Calculated properties

formula & symmetry & system & theory & remark & result \\
\hline
NbW$_{3}$S$_{7}$Se & Cm & neutral $\mathrm{Vac_{S}}$ (site 6 of 7), 24-atom supercell, referenced to the pure elements & vdW-DF3-opt1 & doubtful: it includes the strain energy of another functional's geometry & formation energy 3.17 eV \\
Ca$_{5}$PdAu$_{4}$ & - & (110)-oriented slab, thickness: approx. 8 Å & DFT-r2SCAN & - & work function 2.84 eV \\
Zr$_{2}$TiSnTe$_{8}$ & P2/m & $\mathrm{Se_{Te}}$ (next to 1 Sn, 1 Ti and 1 Zr), 1 in every 16 substituted & r2SCAN+D3(BJ) & - & density of states within about 0.4 eV of the Fermi level 0.386 states/eV per atom \\
KAgReCl$_{6}$ & P312 & - & DFT-HSE06 & - & volume 29.9 Å³ per atom \\
FeMn2S4 & Cm & - & DFT-HSE06 & - & largest spin moment on one atom 4.043 μB \\
SrAlVO$_{5}$ & C2/c & neutral vanadium on the Sr site, supercell size: 32 atoms & PBEsol+DMFT & - & largest lasting moment of a d shell in the paramagnet 2.951 μB; largest instantaneous moment of a d shell 3.029 μB \\
CaLa$_{2}$P & - & (11-20)-oriented slab, ≈8-Å-thick layer with the outermost Ca substituted by Mg, indices in the ordered crystal's lattice basis & DFT-HSE06 & doubtful: this k-mesh is coarse for a metal & work function 2.73 eV \\
IrCo$_{2}$Cu$_{2}$Al$_{5}$ & C2/m & (010) face, 4.0 Å thin film & DFT-r2SCAN & - & mean distance to the nearest neighbour 2.395 Å; distance between the film's outermost nuclei 2.287 Å; shortest distance between two atoms 2.311 Å \\